Calculated properties

- MoRu5Co (P3m1), W substituting for Mo (next to 3 Co, 6 Mo and 3 Ru), 16.7% W: PBEsol lattice constant a 2.690 Å, lattice constant c 29.56 Å, mean distance from the doped site to its 12 nearest neighbours 2.669 Å, change in volume per atom 0.098 %
- Sc6ON4 (C2/m): PBEsol volume 12.2 Å³/atom
- La2Fe2P2N (C2/m): PET-OMat-S (machine-learned potential) shear modulus (Hill average) 64.60 GPa, Young's modulus (Hill average) 163.2 GPa, Poisson's ratio (Hill average) 0.263, longitudinal speed of sound in a polycrystal 5.509 km/s, transverse speed of sound in a polycrystal 3.124 km/s, elastic Debye temperature 404.7 K
- Mo2CrRuN4 (P3m1): r²SCAN volume 9.5 Å³/atom
- BaLaFeO4 (1 0 0) (I4mm), film thickness 9.4 Å: r²SCAN mean distance to the nearest neighbour 2.126 Å, distance between the film's outermost nuclei 8.037 Å, shortest distance between two atoms 1.904 Å
- TaNb2Ge6 (0 0 1) (C222), film thickness 13.5 Å: PBEsol work function 4.26 eV
- ScInGaAlAs4 (Pm): PBEsol highest zone-centre vibration of the computed cell 336.0 cm⁻¹, energy of mixing from In2GaAlAs4 and Sc2GaAlAs4 in the Amm2 structure 1.969 meV/atom
- TaMoS2Te2 (Pm), 2D form, 2 monolayers: r2SCAN+rVV10 density of states within about 0.2 eV of the Fermi level 0.591 states/eV per atom
- SnZrBr6 (C2/m): HSE06+D3 (remark: doubtful) electron effective mass 1.02 m_e
- Sb5Se8 (0 0 1) (F-43m), film thickness 17.5 Å: PBEsol (remark: doubtful: the cells may differ in a second way, such as a distortion that only some of them made, so their differences needn't come from the stated change) density of states within about 0.2 eV of the Fermi level 0.260 states/eV per atom
- Hf3TiAl8 (R3m): HISS density of states within about 0.4 eV of the Fermi level 0.228 states/eV per atom
- LaAgSeTe (R-3m), (11-20) surface, 9.5 Å film: PBEsol surface energy 0.45 J/m2
- ZrPd2Sb (P63/mmc), Si substituting for Sb, 1 in 8: PET-MAD-S 1.6 (machine-learned potential) substitution energy -0.45 eV
- CaYRhGa (0 1 0) (Amm2), film thickness 4.0 Å: PBEsol work function 2.82 eV
- Cs4Cu2SbBi (Amm2), neutral Sb vacancy (V_{Sb}), relative to the pure elements, supercell of 32 atoms: r2SCAN+D3(BJ) formation energy 3.35 eV
- SiN2 (Pa-3), F substituting for N, 1 in 16: HSE06 calculated widest gap near the Fermi level 5.768 eV, calculated gap between filled and empty levels 5.768 eV
- TiCo2Cu (P4/mmm), neutral Co vacancy (V_{Co}), 32-atom simulation cell: r2SCAN+rVV10 (remark: doubtful) density of states within about 0.4 eV of the Fermi level 0.494 states/eV per atom, spin polarisation near the Fermi level -58.59 %, net spin moment of the cell 5.885 μB, largest spin moment on one atom 1.282 μB
- HfZrS2Se2 (Cm), 2D form, 2 monolayers: rVV10 ionization potential 5.96 eV
- NiAg8 (I4/mmm): BEEF-vdW density of states within about 0.2 eV of the Fermi level 0.328 states/eV per atom
- Mg4In3Ga (1 1 0) (P4/mmm), film thickness 6.8 Å: LDA work function 4.15 eV
- Ta4ZnGaC2 (P-6m2), Sn atom occupying a Ga lattice site (Sn_{Ga}), 1/4 substitution: TM (remark: doubtful: it includes the strain energy of another functional's geometry) substitution energy 0.52 eV
- rhombohedral silver fulminate (AgNCO), Hg atom occupying an Ag lattice site (Hg_{Ag}), 1/6 substitution: PBEsol substitution energy 0.88 eV
- Cu2ZrSTe2 (P-1), neutral Te vacancy (4-fold site), 24-atom cell: LDA net spin moment of the cell 0.000 μB, largest spin moment on one atom 0.000 μB
- B2 CaCd (Pm-3m): r²SCAN volume 27.8 Å³/atom